Simulation summary

crystal  system  functional  remark  result
amorphous Ga-Zn-O with Ga:Zn = 5:1  O atom (neighbours Ga at 1.83 Å (which has 4 O), Ga at 1.84 Å (4 O), Zn at 2.00 Å (4 O)), melt-quench model no. 5, without defects, 1 eV smearing, energy calibration from the experimental ZnO peak position  LAK with a full core hole on r2SCAN geometries  such values missed their lab check; a learned potential made the glass  onset of the O K-edge absorption (where the cross-section reaches 0.25 Mb) 532.81 eV; centroid of the O K-edge absorption (over 528 to 548 eV) 538.36 eV; peak energy of the O K-edge absorption (1st of 2 peaks) 534.9 eV; peak energy of the O K-edge absorption (2nd of 2 peaks) 538.6 eV
amorphous In-Ga-O with In:Ga = 1:1  O atom (neighbours Ga at 1.90 Å (which has 4 O), Ga at 1.94 Å (4 O), Ga at 2.03 Å (6 O), In at 2.38 Å (6 O); 3.9 Å from the defect) at an O vacancy (charge +2; the missing O was bonded to 3 Ga; nearest metals Ga at 2.2 Å, Ga at 2.2 Å, Ga at 2.8 Å, Ga at 2.9 Å and Ga at 3.5 Å), 1 eV smearing, energy calibration from the experimental ZnO peak position  r2SCAN with a full core hole  such values missed their lab check; a learned potential made the glass  onset of the O K-edge absorption (where the cross-section reaches 0.25 Mb) 532.97 eV; centroid of the O K-edge absorption (over 528 to 548 eV) 538.48 eV; peak energy of the O K-edge absorption (1st of 2 peaks) 535.1 eV; peak energy of the O K-edge absorption (2nd of 2 peaks) 537.6 eV
amorphous In-Ga-O with In:Ga = 2:1  O atom (neighbours Ga at 1.89 Å (which has 4 O), In at 2.11 Å (5 O), In at 2.21 Å (6 O), In at 2.41 Å (6 O)), melt-quench model no. 3, without defects, 1 eV smearing, energy calibration from the experimental ZnO peak position  r2SCAN with a full core hole  such values missed their lab check; a learned potential made the glass  onset of the O K-edge absorption (where the cross-section reaches 0.25 Mb) 531.41 eV; centroid of the O K-edge absorption (over 528 to 548 eV) 538.64 eV; peak energy of the O K-edge absorption (1st of 3 peaks) 533.5 eV; peak energy of the O K-edge absorption (2nd of 3 peaks) 535.9 eV; peak energy of the O K-edge absorption (3rd of 3 peaks) 539.1 eV
amorphous phase of In-Ga-Zn-O with 4:1:1 cation stoichiometry  O atom (neighbours In at 2.06 Å (which has 5 O), In at 2.10 Å (6 O), In at 2.15 Å (6 O), In at 2.23 Å (5 O)), melt-quench model no. 6, without defects, 1 eV smearing, energy calibration from the experimental ZnO peak position  r2SCAN with a full core hole  such values missed their lab check; a learned potential made the glass  onset of the O K-edge absorption (where the cross-section reaches 0.25 Mb) 532.12 eV; centroid of the O K-edge absorption (over 528 to 548 eV) 538.44 eV; peak energy of the O K-edge absorption (1st of 3 peaks) 534.3 eV; peak energy of the O K-edge absorption (2nd of 3 peaks) 539.2 eV; peak energy of the O K-edge absorption (3rd of 3 peaks) 546.6 eV
a-InGaZnO4 at a low density of 5.24 g/cm³  O atom (neighbours Ga at 1.88 Å (which has 4 O), Zn at 2.01 Å (4 O), Zn at 2.02 Å (4 O), Zn at 2.14 Å (4 O)), melt-quench model no. 8, without defects, 1 eV smearing, energy calibration from the experimental ZnO peak position  r2SCAN with half a core hole  such values missed their lab check; a learned potential made the glass  onset of the O K-edge absorption (where the cross-section reaches 0.25 Mb) 532.60 eV; centroid of the O K-edge absorption (over 528 to 548 eV) 538.83 eV; peak energy of the O K-edge absorption (1st of 2 peaks) 536.2 eV; peak energy of the O K-edge absorption (2nd of 2 peaks) 544.8 eV
amorphous phase of In-Ga-Zn-O with 2:3:1 cation stoichiometry  O atom (neighbours Ga at 1.96 Å (which has 5 O), Zn at 1.98 Å (4 O), In at 2.07 Å (5 O), In at 2.48 Å (6 O)), melt-quench model no. 2, without defects, 1 eV smearing, energy calibration from the experimental ZnO peak position  r2SCAN with a full core hole  such values missed their lab check; a learned potential made the glass  onset of the O K-edge absorption (where the cross-section reaches 0.25 Mb) 531.61 eV; centroid of the O K-edge absorption (over 528 to 548 eV) 538.77 eV; peak energy of the O K-edge absorption (1st of 3 peaks) 534.5 eV; peak energy of the O K-edge absorption (2nd of 3 peaks) 538.3 eV; peak energy of the O K-edge absorption (3rd of 3 peaks) 546.0 eV
amorphous In-Zn-O with In:Zn = 1:5  O atom (neighbours Zn at 1.88 Å (which has 3 O), Zn at 2.03 Å (4 O), Zn at 2.03 Å (5 O), In at 2.15 Å (6 O)), melt-quench model no. 6, without defects, 1 eV smearing, energy calibration from the experimental ZnO peak position  LAK with a full core hole on r2SCAN geometries  such values missed their lab check; a learned potential made the glass  onset of the O K-edge absorption (where the cross-section reaches 0.25 Mb) 531.66 eV; centroid of the O K-edge absorption (over 528 to 548 eV) 538.81 eV; peak energy of the O K-edge absorption (1st of 3 peaks) 534.4 eV; peak energy of the O K-edge absorption (2nd of 3 peaks) 538.1 eV; peak energy of the O K-edge absorption (3rd of 3 peaks) 543.2 eV
amorphous In-Ga oxide (In:Ga = 1:5)  O atom (neighbours Ga at 1.94 Å (which has 3 O), Ga at 1.94 Å (5 O), In at 2.12 Å (6 O); 3.54 Å from the defect) at an O vacancy (charge 0; the missing O was bonded to 3 Ga; nearest metals Ga at 1.9 Å, Ga at 2.2 Å, Ga at 2.4 Å, Ga at 2.6 Å and Ga at 3.9 Å), 1 eV broadening, energy scale calibrated to ZnO's measured peak  LAK with a full core hole on r2SCAN geometries  such values missed their lab check; a learned potential made the glass  onset of the O K-edge absorption (where the cross-section reaches 0.25 Mb) 531.60 eV; centroid of the O K-edge absorption (over 528 to 548 eV) 538.63 eV; peak energy of the O K-edge absorption (1st of 3 peaks) 533.4 eV; peak energy of the O K-edge absorption (2nd of 3 peaks) 537.0 eV; peak energy of the O K-edge absorption (3rd of 3 peaks) 539.6 eV
amorphous In-Zn oxide (In:Zn = 5:1)  O atom (neighbours In at 2.03 Å (which has 5 O), In at 2.06 Å (5 O), In at 2.12 Å (5 O)), defect-free, quenched sample 5, 1 eV broadening, energy scale calibrated to ZnO's measured peak  LAK with a full core hole on r2SCAN geometries  such values missed their lab check; a learned potential made the glass  onset of the O K-edge absorption (where the cross-section reaches 0.25 Mb) 531.39 eV; centroid of the O K-edge absorption (over 528 to 548 eV) 538.45 eV; peak energy of the O K-edge absorption (1st of 2 peaks) 533.0 eV; peak energy of the O K-edge absorption (2nd of 2 peaks) 538.1 eV
amorphous phase of In-Ga-Zn-O with 1:4:1 cation stoichiometry  O atom (neighbours Ga at 1.93 Å (which has 5 O), In at 2.11 Å (6 O), In at 2.27 Å (6 O)), melt-quench model no. 2, without defects, 1 eV smearing, energy calibration from the experimental ZnO peak position  LAK with a full core hole on r2SCAN geometries  such values missed their lab check; a learned potential made the glass  onset of the O K-edge absorption (where the cross-section reaches 0.25 Mb) 531.17 eV; centroid of the O K-edge absorption (over 528 to 548 eV) 538.49 eV; peak energy of the O K-edge absorption (1st of 5 peaks) 532.7 eV; peak energy of the O K-edge absorption (2nd of 5 peaks) 534.1 eV; peak energy of the O K-edge absorption (3rd of 5 peaks) 538.6 eV; peak energy of the O K-edge absorption (4th of 5 peaks) 543.1 eV
Ga2O3 (amorphous)  O atom (neighbours Ga at 1.78 Å (which has 4 O), Ga at 1.97 Å (6 O), Ga at 2.00 Å (6 O)), melt-quench model no. 8, without defects, 1 eV smearing, energy calibration from the experimental ZnO peak position  r2SCAN with a full core hole  such values missed their lab check; a learned potential made the glass  onset of the O K-edge absorption (where the cross-section reaches 0.25 Mb) 532.06 eV; centroid of the O K-edge absorption (over 528 to 548 eV) 538.94 eV; peak energy of the O K-edge absorption (1st of 3 peaks) 535.0 eV; peak energy of the O K-edge absorption (2nd of 3 peaks) 539.4 eV; peak energy of the O K-edge absorption (3rd of 3 peaks) 546.8 eV
amorphous Ga-Zn-O with Ga:Zn = 2:1  mean spectrum of 8 random O atoms, melt-quench model no. 4, without defects, 1 eV smearing, energy calibration from the experimental ZnO peak position  r2SCAN with half a core hole  such values missed their lab check; a learned potential made the glass  onset of the O K-edge absorption (where the cross-section reaches 0.25 Mb) 532.62 eV; centroid of the O K-edge absorption (over 528 to 548 eV) 539.16 eV; peak energy of the O K-edge absorption (1st of 2 peaks) 535.4 eV; peak energy of the O K-edge absorption (2nd of 2 peaks) 539.0 eV
amorphous In-Ga oxide (In:Ga = 1:2)  O atom (neighbours Ga at 1.95 Å (which has 5 O), In at 2.10 Å (6 O), In at 2.11 Å (6 O); 3.62 Å from the defect) at an O vacancy (charge 0; the missing O was bonded to 2 In and 1 Ga; nearest metals Ga at 1.6 Å, In at 1.9 Å, In at 2.4 Å, Ga at 3.0 Å and Ga at 3.4 Å), 1 eV broadening, energy scale calibrated to ZnO's measured peak  LAK with a full core hole on r2SCAN geometries  such values missed their lab check; a learned potential made the glass  onset of the O K-edge absorption (where the cross-section reaches 0.25 Mb) 531.53 eV; centroid of the O K-edge absorption (over 528 to 548 eV) 538.31 eV; peak energy of the O K-edge absorption (1st of 4 peaks) 533.4 eV; peak energy of the O K-edge absorption (2nd of 4 peaks) 537.8 eV; peak energy of the O K-edge absorption (3rd of 4 peaks) 540.4 eV; peak energy of the O K-edge absorption (4th of 4 peaks) 545.0 eV
amorphous phase of In-Ga-Zn-O with 1:3:6 cation stoichiometry  O atom (of a hydroxyl; neighbours Zn at 2.01 Å (which has 4 O), Zn at 2.01 Å (4 O), Ga at 2.03 Å (5 O); H at 0.997 Å; 1.0 Å from the defect) at interstitial H (charge +1; as a hydroxyl; nearest metals Zn at 2.3 Å, Zn at 2.4 Å, Ga at 2.5 Å, Zn at 2.6 Å and Ga at 2.7 Å), 1 eV smearing, energy calibration from the experimental ZnO peak position  LAK with a full core hole on r2SCAN geometries  such values missed their lab check; a learned potential made the glass  onset of the O K-edge absorption (where the cross-section reaches 0.25 Mb) 533.92 eV; centroid of the O K-edge absorption (over 528 to 548 eV) 539.89 eV; peak energy of the O K-edge absorption (1st of 2 peaks) 536.9 eV; peak energy of the O K-edge absorption (2nd of 2 peaks) 539.4 eV
amorphous phase of In-Ga-Zn-O with 3:1:1 cation stoichiometry  O atom (neighbours Ga at 1.82 Å (which has 4 O), In at 2.08 Å (6 O), In at 2.13 Å (5 O)), melt-quench model no. 6, without defects, 1 eV smearing, energy calibration from the experimental ZnO peak position  r2SCAN with half a core hole  such values missed their lab check; a learned potential made the glass  onset of the O K-edge absorption (where the cross-section reaches 0.25 Mb) 531.97 eV; centroid of the O K-edge absorption (over 528 to 548 eV) 538.81 eV; peak energy of the O K-edge absorption (1st of 4 peaks) 533.7 eV; peak energy of the O K-edge absorption (2nd of 4 peaks) 535.6 eV; peak energy of the O K-edge absorption (3rd of 4 peaks) 538.2 eV; peak energy of the O K-edge absorption (4th of 4 peaks) 541.3 eV
amorphous phase of In-Ga-Zn-O with 1:3:2 cation stoichiometry  O atom (neighbours Ga at 1.83 Å (which has 4 O), Ga at 1.88 Å (4 O), Zn at 2.02 Å (4 O)), melt-quench model no. 5, without defects, 1 eV smearing, energy calibration from the experimental ZnO peak position  r2SCAN with a full core hole  such values missed their lab check; a learned potential made the glass  onset of the O K-edge absorption (where the cross-section reaches 0.25 Mb) 532.61 eV; centroid of the O K-edge absorption (over 528 to 548 eV) 538.79 eV; peak energy of the O K-edge absorption (1st of 3 peaks) 534.6 eV; peak energy of the O K-edge absorption (2nd of 3 peaks) 537.0 eV; peak energy of the O K-edge absorption (3rd of 3 peaks) 543.7 eV
amorphous Ga-Zn oxide (Ga:Zn = 1:1)  O atom (neighbours Ga at 1.86 Å (which has 4 O), Ga at 1.86 Å (4 O), Ga at 1.89 Å (4 O)), defect-free, quenched sample 1, 1 eV broadening, energy scale calibrated to ZnO's measured peak  LAK with a full core hole on r2SCAN geometries  such values missed their lab check; a learned potential made the glass  onset of the O K-edge absorption (where the cross-section reaches 0.25 Mb) 533.29 eV; centroid of the O K-edge absorption (over 528 to 548 eV) 538.96 eV; peak energy of the O K-edge absorption (1st of 3 peaks) 535.1 eV; peak energy of the O K-edge absorption (2nd of 3 peaks) 537.3 eV; peak energy of the O K-edge absorption (3rd of 3 peaks) 544.1 eV
amorphous phase of In-Ga-Zn-O with 3:2:1 cation stoichiometry  O atom (of those within 4 Å) whose 1s level changes most at an O vacancy (charge +2)  r2SCAN with half a core hole  such values missed their lab check; a learned potential made the glass; some sites aren't minima in HSE06; some sites include a lasting rearrangement of the glass  onset of the O K-edge absorption (where the cross-section reaches 0.25 Mb, with 1 eV broadening, calibrated to ZnO's measured peak, mean over 36 sites) 531.72 eV; onset of the O K-edge absorption (where the cross-section reaches 0.25 Mb, with 1 eV broadening, calibrated to ZnO's measured peak, lowest of 36 sites) 530.40 eV; onset of the O K-edge absorption (where the cross-section reaches 0.25 Mb, with 1 eV broadening, calibrated to ZnO's measured peak, highest of 36 sites) 532.88 eV; scatter (1σ) of the onset of the O K-edge absorption (over 36 sites) 0.62 eV; onset of the O K-edge absorption (where the cross-section reaches 0.25 Mb, with 1 eV broadening, calibrated to ZnO's measured peak, mean over the 4 sites where it's bonded to 2 In and 1 Ga) 531.53 eV; onset of the O K-edge absorption (where the cross-section reaches 0.25 Mb, with 1 eV broadening, calibrated to ZnO's measured peak, mean over the 5 sites where it's bonded to 2 In, 1 Ga and 1 Zn) 532.02 eV
amorphous phase of In-Ga-Zn-O with 1:2:1 cation stoichiometry  O atom (neighbours Ga at 1.83 Å (which has 5 O), Ga at 1.89 Å (5 O), In at 2.24 Å (6 O)), melt-quench model no. 8, without defects, 1 eV smearing, energy calibration from the experimental ZnO peak position  r2SCAN with half a core hole  such values missed their lab check; a learned potential made the glass  onset of the O K-edge absorption (where the cross-section reaches 0.25 Mb) 532.50 eV; centroid of the O K-edge absorption (over 528 to 548 eV) 538.95 eV; peak energy of the O K-edge absorption (1st of 2 peaks) 534.7 eV; peak energy of the O K-edge absorption (2nd of 2 peaks) 536.8 eV
amorphous In-Zn oxide (In:Zn = 1:2)  O atom (neighbours Zn at 2.03 Å (which has 5 O), In at 2.09 Å (3 O), In at 2.11 Å (5 O), Zn at 2.14 Å (4 O); 2.93 Å from the defect) at an O vacancy (charge 0; the missing O was bonded to 3 In and 1 Zn; nearest metals In at 1.2 Å, Zn at 2.1 Å, In at 2.3 Å, In at 3.1 Å and In at 3.2 Å), 1 eV broadening, energy scale calibrated to ZnO's measured peak  r2SCAN with half a core hole  such values missed their lab check; a learned potential made the glass; the structure isn't a minimum in HSE06  onset of the O K-edge absorption (where the cross-section reaches 0.25 Mb) 531.05 eV; centroid of the O K-edge absorption (over 528 to 548 eV) 538.66 eV; peak energy of the O K-edge absorption (1st of 2 peaks) 535.7 eV; peak energy of the O K-edge absorption (2nd of 2 peaks) 545.0 eV
amorphous phase of In-Ga-Zn-O with 4:2:3 cation stoichiometry  O atom (neighbours Ga at 1.97 Å (which has 5 O), Zn at 2.06 Å (5 O), In at 2.17 Å (6 O), In at 2.20 Å (5 O)), melt-quench model no. 6, without defects, 1 eV smearing, energy calibration from the experimental ZnO peak position  r2SCAN with half a core hole  such values missed their lab check; a learned potential made the glass  onset of the O K-edge absorption (where the cross-section reaches 0.25 Mb) 531.66 eV; centroid of the O K-edge absorption (over 528 to 548 eV) 539.03 eV; peak energy of the O K-edge absorption (1st of 3 peaks) 534.1 eV; peak energy of the O K-edge absorption (2nd of 3 peaks) 538.1 eV; peak energy of the O K-edge absorption (3rd of 3 peaks) 540.6 eV
amorphous In2O3  O atom (neighbours In at 2.12 Å (which has 6 O), In at 2.14 Å (6 O), In at 2.16 Å (5 O)), defect-free, quenched sample 6, 1 eV broadening, energy scale calibrated to ZnO's measured peak  r2SCAN with half a core hole  such values missed their lab check; a learned potential made the glass  onset of the O K-edge absorption (where the cross-section reaches 0.25 Mb) 531.13 eV; centroid of the O K-edge absorption (over 528 to 548 eV) 537.99 eV; peak energy of the O K-edge absorption (1st of 2 peaks) 533.2 eV; peak energy of the O K-edge absorption (2nd of 2 peaks) 538.2 eV
amorphous phase of In-Ga-Zn-O with 2:1:1 cation stoichiometry  O atom (of those within 4 Å) whose 1s level changes most at an O vacancy (charge 0)  r2SCAN with half a core hole  such values missed their lab check; a learned potential made the glass; some sites may ionize in a larger cell; some sites include a lasting rearrangement of the glass  onset of the O K-edge absorption (where the cross-section reaches 0.25 Mb, with 1 eV broadening, calibrated to ZnO's measured peak, mean over the 3 sites where it's bonded to 3 In) 530.85 eV; onset of the O K-edge absorption (where the cross-section reaches 0.25 Mb, with 1 eV broadening, calibrated to ZnO's measured peak, mean over the 3 sites where it's bonded to 3 In and 1 Zn) 531.17 eV; onset of the O K-edge absorption (where the cross-section reaches 0.25 Mb, with 1 eV broadening, calibrated to ZnO's measured peak, mean over the 3 sites where it's bonded to 4 In) 531.08 eV; onset of the O K-edge absorption (where the cross-section reaches 0.25 Mb, with 1 eV broadening, calibrated to ZnO's measured peak, mean over the 3 sites where it's bonded to 1 In, 1 Ga and 2 Zn) 531.68 eV; centroid of the O K-edge absorption (over 528 to 548 eV, with 1 eV broadening, calibrated to ZnO's measured peak, mean over 33 sites) 538.55 eV
amorphous In-Zn-O with In:Zn = 2:1  O atom (neighbours In at 2.08 Å (which has 4 O), In at 2.22 Å (6 O), In at 2.25 Å (6 O), In at 2.31 Å (5 O)), melt-quench model no. 8, without defects, 1 eV smearing, energy calibration from the experimental ZnO peak position  LAK with a full core hole on r2SCAN geometries  such values missed their lab check; a learned potential made the glass  onset of the O K-edge absorption (where the cross-section reaches 0.25 Mb) 531.45 eV; centroid of the O K-edge absorption (over 528 to 548 eV) 538.35 eV; peak energy of the O K-edge absorption (1st of 3 peaks) 533.7 eV; peak energy of the O K-edge absorption (2nd of 3 peaks) 538.5 eV; peak energy of the O K-edge absorption (3rd of 3 peaks) 546.5 eV
amorphous In-Zn-O with In:Zn = 1:1  O atom (of a hydroxyl; neighbours Zn at 2.03 Å (which has 4 O), In at 2.22 Å (6 O), In at 2.41 Å (5 O); H at 0.980 Å; 0.98 Å from the defect) at interstitial H (charge +1; as a hydroxyl; nearest metals In at 2.4 Å, Zn at 2.4 Å, In at 2.7 Å, Zn at 2.7 Å and In at 2.7 Å), 1 eV smearing, energy calibration from the experimental ZnO peak position  r2SCAN with a full core hole  such values missed their lab check; a learned potential made the glass  onset of the O K-edge absorption (where the cross-section reaches 0.25 Mb) 533.26 eV; centroid of the O K-edge absorption (over 528 to 548 eV) 539.25 eV; peak energy of the O K-edge absorption (1st of 2 peaks) 535.5 eV; peak energy of the O K-edge absorption (2nd of 2 peaks) 539.7 eV
amorphous Ga-Zn-O with Ga:Zn = 1:5  O atom (neighbours Zn at 1.96 Å (which has 4 O), Zn at 1.97 Å (4 O), Zn at 1.97 Å (4 O), Zn at 2.00 Å (4 O)), lower-energy rearrangement of defect-free quenched sample 7, with a broadening of 1 eV, photon energies calibrated to the peak measured for ZnO  LAK with a full core hole on r2SCAN geometries  such values missed their lab check; a learned potential made the glass  onset of the O K-edge absorption (where the cross-section reaches 0.25 Mb) 531.98 eV; centroid of the O K-edge absorption (over 528 to 548 eV) 538.52 eV; peak energy of the O K-edge absorption (1st of 3 peaks) 533.7 eV; peak energy of the O K-edge absorption (2nd of 3 peaks) 537.2 eV; peak energy of the O K-edge absorption (3rd of 3 peaks) 540.8 eV